Computed values

formula & case & theory & remark & stable charge state at the VBM of amorphous InGaZnO$_{4}$ [e] & stable defect charge for the Fermi level at the bottom of the conduction band of amorphous InGaZnO$_{4}$ [e] \\
\hline
oxygen interstitial close to the amorphous HfO$_{2}$/amorphous InGaZnO$_{4}$ interface & located 0.8 Å from interface 2 within a-HfO$_{2}$, at q = 0 bonded to 1 Hf + 1 In + 1 O, at q = -2 bonded to 3 Hf + 1 In & HSE06 & one site in one model; shallow levels aren't counted & 0.00 & -2 \\
N_O + H near the interface of amorphous SiO$_{2}$ on amorphous InGaZnO$_{4}$ & 6.3 Å into the a-InGaZnO$_{4}$ from interface 2 & r2SCAN & one site in one model; shallow levels aren't counted; the passivant doesn't stay bonded at the defect; includes a wider rearrangement of the stack; a more oxidized form may be more stable & 6 & 0.00 \\
an O vacancy with added N near the interface of amorphous Al2O3 on amorphous InGaZnO4 & 6.6 Å into the amorphous InGaZnO4 from interface 2 & HSE06 & one site in one model; shallow levels aren't counted; the defect moves or rebonds away from this site; includes a wider rearrangement of the stack; a more oxidized form may be more stable & 5 & -1 \\